Boltzmann equation in r²SCAN+U, with Cs's mass set to 39 run on CsNiO2 [P-1, triclinic], temperature: 300, mass of: Cs, mass: 39.0 (remark: without scattering by spins) finished: Tr(κph)/3 at room temperature from the phonon Boltzmann equation at the r2SCAN+U level, with one atomic species assigned a different mass = 3.29 W m⁻¹ K⁻¹, largest principal value of the r2SCAN+U BTE lattice thermal conductivity tensor at room temperature after mass substitution on one element = 7.06 W m⁻¹ K⁻¹, smallest principal value of the lattice thermal conductivity tensor at room temperature from the Boltzmann transport equation with r²SCAN+U and a modified mass for one element = 1.23 W m⁻¹ K⁻¹, lattice thermal conductivity anisotropy ratio κ_max/κ_min at room temperature (BTE, r2SCAN+U, one element's mass changed) = 5.75, directionally averaged lattice thermal conductivity of the isotopically pure crystal at room temperature from the Boltzmann transport equation using r²SCAN+U, with an altered atomic mass for one element = 3.38 W m⁻¹ K⁻¹, a-axis lattice thermal conductivity at room temperature (BTE, r2SCAN+U, atomic mass of one element modified) = 1.48 W m⁻¹ K⁻¹
Boltzmann equation in r²SCAN+U, with Mo's mass set to 183.8 run on Cu3MoO6 [Pa-3, cubic], temperature: 300, mass of: Mo, mass: 183.8 (remark: without scattering by spins) finished: Tr(κph)/3 at room temperature from the phonon Boltzmann equation at the r2SCAN+U level, with one atomic species assigned a different mass = 1.46 W m⁻¹ K⁻¹, largest principal value of the r2SCAN+U BTE lattice thermal conductivity tensor at room temperature after mass substitution on one element = 1.46 W m⁻¹ K⁻¹, smallest principal value of the lattice thermal conductivity tensor at room temperature from the Boltzmann transport equation with r²SCAN+U and a modified mass for one element = 1.46 W m⁻¹ K⁻¹, lattice thermal conductivity anisotropy ratio κ_max/κ_min at room temperature (BTE, r2SCAN+U, one element's mass changed) = 1.00, directionally averaged lattice thermal conductivity of the isotopically pure crystal at room temperature from the Boltzmann transport equation using r²SCAN+U, with an altered atomic mass for one element = 1.47 W m⁻¹ K⁻¹, a-axis lattice thermal conductivity at room temperature (BTE, r2SCAN+U, atomic mass of one element modified) = 1.46 W m⁻¹ K⁻¹
Boltzmann equation in r²SCAN+U, with Co's mass set to 27 run on CuBe2CoO4 [P-3m1, trigonal], temperature: 300, mass of: Co, mass: 27.0 finished: Tr(κph)/3 at room temperature from the phonon Boltzmann equation at the r2SCAN+U level, with one atomic species assigned a different mass = 125.67 W m⁻¹ K⁻¹, largest principal value of the r2SCAN+U BTE lattice thermal conductivity tensor at room temperature after mass substitution on one element = 158.42 W m⁻¹ K⁻¹, smallest principal value of the lattice thermal conductivity tensor at room temperature from the Boltzmann transport equation with r²SCAN+U and a modified mass for one element = 60.18 W m⁻¹ K⁻¹, lattice thermal conductivity anisotropy ratio κ_max/κ_min at room temperature (BTE, r2SCAN+U, one element's mass changed) = 2.63, directionally averaged lattice thermal conductivity of the isotopically pure crystal at room temperature from the Boltzmann transport equation using r²SCAN+U, with an altered atomic mass for one element = 128.51 W m⁻¹ K⁻¹, mean fractional linewidth ⟨Γ/ω⟩ at room temperature from the phonon BTE (r2SCAN+U, one element assigned a different mass) = 0.45 %
Boltzmann equation in r²SCAN+U, with Cr's mass set to 27 run on Ni2Cr2Ge2O9 [P-3c1, trigonal], temperature: 300, mass of: Cr, mass: 27.0 (remark: without scattering by spins) finished: Tr(κph)/3 at room temperature from the phonon Boltzmann equation at the r2SCAN+U level, with one atomic species assigned a different mass = 19.74 W m⁻¹ K⁻¹, largest principal value of the r2SCAN+U BTE lattice thermal conductivity tensor at room temperature after mass substitution on one element = 21.37 W m⁻¹ K⁻¹, smallest principal value of the lattice thermal conductivity tensor at room temperature from the Boltzmann transport equation with r²SCAN+U and a modified mass for one element = 18.93 W m⁻¹ K⁻¹, lattice thermal conductivity anisotropy ratio κ_max/κ_min at room temperature (BTE, r2SCAN+U, one element's mass changed) = 1.13, directionally averaged lattice thermal conductivity of the isotopically pure crystal at room temperature from the Boltzmann transport equation using r²SCAN+U, with an altered atomic mass for one element = 20.21 W m⁻¹ K⁻¹, a-axis lattice thermal conductivity at room temperature (BTE, r2SCAN+U, atomic mass of one element modified) = 18.93 W m⁻¹ K⁻¹
Boltzmann equation in r²SCAN+U, with K's mass set to 87.6 run on KNi2CoO6 [Cmcm, orthorhombic], temperature: 300, mass of: K, mass: 87.6 finished: Tr(κph)/3 at room temperature from the phonon Boltzmann equation at the r2SCAN+U level, with one atomic species assigned a different mass = 42.53 W m⁻¹ K⁻¹, largest principal value of the r2SCAN+U BTE lattice thermal conductivity tensor at room temperature after mass substitution on one element = 68.10 W m⁻¹ K⁻¹, smallest principal value of the lattice thermal conductivity tensor at room temperature from the Boltzmann transport equation with r²SCAN+U and a modified mass for one element = 1.48 W m⁻¹ K⁻¹, lattice thermal conductivity anisotropy ratio κ_max/κ_min at room temperature (BTE, r2SCAN+U, one element's mass changed) = 46.13, directionally averaged lattice thermal conductivity of the isotopically pure crystal at room temperature from the Boltzmann transport equation using r²SCAN+U, with an altered atomic mass for one element = 46.49 W m⁻¹ K⁻¹, mean fractional linewidth ⟨Γ/ω⟩ at room temperature from the phonon BTE (r2SCAN+U, one element assigned a different mass) = 0.67 %
Boltzmann equation in r²SCAN+U, with Ga's mass set to 27 run on alpha-CuGaO2, temperature: 300, mass of: Ga, mass: 27.0 finished: Tr(κph)/3 at room temperature from the phonon Boltzmann equation at the r2SCAN+U level, with one atomic species assigned a different mass = 36.12 W m⁻¹ K⁻¹, largest principal value of the r2SCAN+U BTE lattice thermal conductivity tensor at room temperature after mass substitution on one element = 45.41 W m⁻¹ K⁻¹, smallest principal value of the lattice thermal conductivity tensor at room temperature from the Boltzmann transport equation with r²SCAN+U and a modified mass for one element = 31.47 W m⁻¹ K⁻¹, lattice thermal conductivity anisotropy ratio κ_max/κ_min at room temperature (BTE, r2SCAN+U, one element's mass changed) = 1.44, directionally averaged lattice thermal conductivity of the isotopically pure crystal at room temperature from the Boltzmann transport equation using r²SCAN+U, with an altered atomic mass for one element = 36.73 W m⁻¹ K⁻¹, mean fractional linewidth ⟨Γ/ω⟩ at room temperature from the phonon BTE (r2SCAN+U, one element assigned a different mass) = 1.85 %
Boltzmann equation in r²SCAN+U, with Ni's mass set to 24.3 run on NiSi(BO3)2 [R-3, rhombohedral], temperature: 300, mass of: Ni, mass: 24.3 (remark: without scattering by spins) finished: Tr(κph)/3 at room temperature from the phonon Boltzmann equation at the r2SCAN+U level, with one atomic species assigned a different mass = 30.85 W m⁻¹ K⁻¹, largest principal value of the r2SCAN+U BTE lattice thermal conductivity tensor at room temperature after mass substitution on one element = 35.51 W m⁻¹ K⁻¹, smallest principal value of the lattice thermal conductivity tensor at room temperature from the Boltzmann transport equation with r²SCAN+U and a modified mass for one element = 21.52 W m⁻¹ K⁻¹, lattice thermal conductivity anisotropy ratio κ_max/κ_min at room temperature (BTE, r2SCAN+U, one element's mass changed) = 1.65, directionally averaged lattice thermal conductivity of the isotopically pure crystal at room temperature from the Boltzmann transport equation using r²SCAN+U, with an altered atomic mass for one element = 31.63 W m⁻¹ K⁻¹, a-axis lattice thermal conductivity at room temperature (BTE, r2SCAN+U, atomic mass of one element modified) = 35.51 W m⁻¹ K⁻¹
Boltzmann equation in r²SCAN+U, with Ta's mass set to 51 run on trirutile Ta2VO6, temperature: 300, grain: 50, mass of: Ta, mass: 51.0 (remark: without scattering by spins) finished: Tr(κph)/3 at room temperature from the phonon Boltzmann equation at the r2SCAN+U level, with one atomic species assigned a different mass = 10.95 W m⁻¹ K⁻¹, largest principal value of the r2SCAN+U BTE lattice thermal conductivity tensor at room temperature after mass substitution on one element = 11.11 W m⁻¹ K⁻¹, smallest principal value of the lattice thermal conductivity tensor at room temperature from the Boltzmann transport equation with r²SCAN+U and a modified mass for one element = 10.65 W m⁻¹ K⁻¹, lattice thermal conductivity anisotropy ratio κ_max/κ_min at room temperature (BTE, r2SCAN+U, one element's mass changed) = 1.04, directionally averaged lattice thermal conductivity of the isotopically pure crystal at room temperature from the Boltzmann transport equation using r²SCAN+U, with an altered atomic mass for one element = 10.97 W m⁻¹ K⁻¹, a-axis lattice thermal conductivity at room temperature (BTE, r2SCAN+U, atomic mass of one element modified) = 11.11 W m⁻¹ K⁻¹
Boltzmann equation in r²SCAN+U, with Au's mass set to 107.9 run on Cu3AuO2 [R-3m, rhombohedral], temperature: 300, mass of: Au, mass: 107.9 finished: Tr(κph)/3 at room temperature from the phonon Boltzmann equation at the r2SCAN+U level, with one atomic species assigned a different mass = 2.93 W m⁻¹ K⁻¹, largest principal value of the r2SCAN+U BTE lattice thermal conductivity tensor at room temperature after mass substitution on one element = 3.16 W m⁻¹ K⁻¹, smallest principal value of the lattice thermal conductivity tensor at room temperature from the Boltzmann transport equation with r²SCAN+U and a modified mass for one element = 2.45 W m⁻¹ K⁻¹, lattice thermal conductivity anisotropy ratio κ_max/κ_min at room temperature (BTE, r2SCAN+U, one element's mass changed) = 1.29, directionally averaged lattice thermal conductivity of the isotopically pure crystal at room temperature from the Boltzmann transport equation using r²SCAN+U, with an altered atomic mass for one element = 2.95 W m⁻¹ K⁻¹, mean fractional linewidth ⟨Γ/ω⟩ at room temperature from the phonon BTE (r2SCAN+U, one element assigned a different mass) = 4.29 %
Boltzmann equation in r²SCAN+U, with Al's mass set to 58.9 run on AlCr(BO3)2 [R-3, rhombohedral], temperature: 300, mass of: Al, mass: 58.9 (remark: without scattering by spins) finished: Tr(κph)/3 at room temperature from the phonon Boltzmann equation at the r2SCAN+U level, with one atomic species assigned a different mass = 32.60 W m⁻¹ K⁻¹, largest principal value of the r2SCAN+U BTE lattice thermal conductivity tensor at room temperature after mass substitution on one element = 34.13 W m⁻¹ K⁻¹, smallest principal value of the lattice thermal conductivity tensor at room temperature from the Boltzmann transport equation with r²SCAN+U and a modified mass for one element = 29.53 W m⁻¹ K⁻¹, lattice thermal conductivity anisotropy ratio κ_max/κ_min at room temperature (BTE, r2SCAN+U, one element's mass changed) = 1.16, directionally averaged lattice thermal conductivity of the isotopically pure crystal at room temperature from the Boltzmann transport equation using r²SCAN+U, with an altered atomic mass for one element = 33.02 W m⁻¹ K⁻¹, a-axis lattice thermal conductivity at room temperature (BTE, r2SCAN+U, atomic mass of one element modified) = 34.13 W m⁻¹ K⁻¹
Boltzmann equation in r²SCAN+U, with Hf's mass set to 47.9 run on ordered Hf0.25Ti0.75O2 [P-4m2, tetragonal], temperature: 300, mass of: Hf, mass: 47.9 finished: Tr(κph)/3 at room temperature from the phonon Boltzmann equation at the r2SCAN+U level, with one atomic species assigned a different mass = 4.88 W m⁻¹ K⁻¹, largest principal value of the r2SCAN+U BTE lattice thermal conductivity tensor at room temperature after mass substitution on one element = 6.24 W m⁻¹ K⁻¹, smallest principal value of the lattice thermal conductivity tensor at room temperature from the Boltzmann transport equation with r²SCAN+U and a modified mass for one element = 2.17 W m⁻¹ K⁻¹, lattice thermal conductivity anisotropy ratio κ_max/κ_min at room temperature (BTE, r2SCAN+U, one element's mass changed) = 2.88, directionally averaged lattice thermal conductivity of the isotopically pure crystal at room temperature from the Boltzmann transport equation using r²SCAN+U, with an altered atomic mass for one element = 4.89 W m⁻¹ K⁻¹, mean fractional linewidth ⟨Γ/ω⟩ at room temperature from the phonon BTE (r2SCAN+U, one element assigned a different mass) = 5.34 %
Boltzmann equation in r²SCAN+U, with Mg's mass set to 58.7 run on MgNiO2 [R-3m, rhombohedral], temperature: 300, grain: 20, mass of: Mg, mass: 58.7 (remark: without scattering by spins) finished: Tr(κph)/3 at room temperature from the phonon Boltzmann equation at the r2SCAN+U level, with one atomic species assigned a different mass = 25.50 W m⁻¹ K⁻¹, largest principal value of the r2SCAN+U BTE lattice thermal conductivity tensor at room temperature after mass substitution on one element = 26.14 W m⁻¹ K⁻¹, smallest principal value of the lattice thermal conductivity tensor at room temperature from the Boltzmann transport equation with r²SCAN+U and a modified mass for one element = 25.18 W m⁻¹ K⁻¹, lattice thermal conductivity anisotropy ratio κ_max/κ_min at room temperature (BTE, r2SCAN+U, one element's mass changed) = 1.04, directionally averaged lattice thermal conductivity of the isotopically pure crystal at room temperature from the Boltzmann transport equation using r²SCAN+U, with an altered atomic mass for one element = 26.59 W m⁻¹ K⁻¹, a-axis lattice thermal conductivity at room temperature (BTE, r2SCAN+U, atomic mass of one element modified) = 25.18 W m⁻¹ K⁻¹
Boltzmann equation in r²SCAN+U, with Pt's mass set to 47.9 run on Pt2TiO6 [P4_2/mnm, tetragonal], temperature: 300, mass of: Pt, mass: 47.9 finished: Tr(κph)/3 at room temperature from the phonon Boltzmann equation at the r2SCAN+U level, with one atomic species assigned a different mass = 31.80 W m⁻¹ K⁻¹, largest principal value of the r2SCAN+U BTE lattice thermal conductivity tensor at room temperature after mass substitution on one element = 37.56 W m⁻¹ K⁻¹, smallest principal value of the lattice thermal conductivity tensor at room temperature from the Boltzmann transport equation with r²SCAN+U and a modified mass for one element = 28.92 W m⁻¹ K⁻¹, lattice thermal conductivity anisotropy ratio κ_max/κ_min at room temperature (BTE, r2SCAN+U, one element's mass changed) = 1.30, directionally averaged lattice thermal conductivity of the isotopically pure crystal at room temperature from the Boltzmann transport equation using r²SCAN+U, with an altered atomic mass for one element = 32.24 W m⁻¹ K⁻¹, mean fractional linewidth ⟨Γ/ω⟩ at room temperature from the phonon BTE (r2SCAN+U, one element assigned a different mass) = 0.74 %
Boltzmann equation in r²SCAN+U, with Ba's mass set to 300 run on BaNiO2 [Cmcm, orthorhombic], temperature: 300, mass of: Ba, mass: 300.0 finished: Tr(κph)/3 at room temperature from the phonon Boltzmann equation at the r2SCAN+U level, with one atomic species assigned a different mass = 6.00 W m⁻¹ K⁻¹, largest principal value of the r2SCAN+U BTE lattice thermal conductivity tensor at room temperature after mass substitution on one element = 13.75 W m⁻¹ K⁻¹, smallest principal value of the lattice thermal conductivity tensor at room temperature from the Boltzmann transport equation with r²SCAN+U and a modified mass for one element = 2.09 W m⁻¹ K⁻¹, lattice thermal conductivity anisotropy ratio κ_max/κ_min at room temperature (BTE, r2SCAN+U, one element's mass changed) = 6.59, directionally averaged lattice thermal conductivity of the isotopically pure crystal at room temperature from the Boltzmann transport equation using r²SCAN+U, with an altered atomic mass for one element = 6.40 W m⁻¹ K⁻¹, mean fractional linewidth ⟨Γ/ω⟩ at room temperature from the phonon BTE (r2SCAN+U, one element assigned a different mass) = 1.87 %
Boltzmann equation in r²SCAN+U, with Cr's mass set to 27 run on Cr2TiV2O10 [P2_1/c, monoclinic], temperature: 300, mass of: Cr, mass: 27.0 (remark: without scattering by spins) finished: Tr(κph)/3 at room temperature from the phonon Boltzmann equation at the r2SCAN+U level, with one atomic species assigned a different mass = 12.36 W m⁻¹ K⁻¹, largest principal value of the r2SCAN+U BTE lattice thermal conductivity tensor at room temperature after mass substitution on one element = 14.30 W m⁻¹ K⁻¹, smallest principal value of the lattice thermal conductivity tensor at room temperature from the Boltzmann transport equation with r²SCAN+U and a modified mass for one element = 8.52 W m⁻¹ K⁻¹, lattice thermal conductivity anisotropy ratio κ_max/κ_min at room temperature (BTE, r2SCAN+U, one element's mass changed) = 1.68, directionally averaged lattice thermal conductivity of the isotopically pure crystal at room temperature from the Boltzmann transport equation using r²SCAN+U, with an altered atomic mass for one element = 12.40 W m⁻¹ K⁻¹, a-axis lattice thermal conductivity at room temperature (BTE, r2SCAN+U, atomic mass of one element modified) = 14.26 W m⁻¹ K⁻¹
Boltzmann equation in r²SCAN+U, with Cr's mass set to 27 run on ZnCoCr4O8 [F-43m, cubic], temperature: 300, mass of: Cr, mass: 27.0 (remark: without scattering by spins) finished: Tr(κph)/3 at room temperature from the phonon Boltzmann equation at the r2SCAN+U level, with one atomic species assigned a different mass = 41.21 W m⁻¹ K⁻¹, largest principal value of the r2SCAN+U BTE lattice thermal conductivity tensor at room temperature after mass substitution on one element = 41.21 W m⁻¹ K⁻¹, smallest principal value of the lattice thermal conductivity tensor at room temperature from the Boltzmann transport equation with r²SCAN+U and a modified mass for one element = 41.21 W m⁻¹ K⁻¹, lattice thermal conductivity anisotropy ratio κ_max/κ_min at room temperature (BTE, r2SCAN+U, one element's mass changed) = 1.00, directionally averaged lattice thermal conductivity of the isotopically pure crystal at room temperature from the Boltzmann transport equation using r²SCAN+U, with an altered atomic mass for one element = 42.33 W m⁻¹ K⁻¹, a-axis lattice thermal conductivity at room temperature (BTE, r2SCAN+U, atomic mass of one element modified) = 41.21 W m⁻¹ K⁻¹